ferroelectric LiNbO3 [R3c], Sn on Nb's site; hybrid DFT (HSE06); distance of the Sn atom from the lattice site, charge +3: 0.40 Å; nearest-neighbour distance d_NN of Sn (neighbour: O), charge +2: 1.97 Å; distance of the Sn atom from the lattice site, charge +2: 0.31 Å; nearest-neighbour distance d_NN of Sn (neighbour: O), charge +1: 1.98 Å; distance of the Sn atom from the lattice site, charge +1: 0.17 Å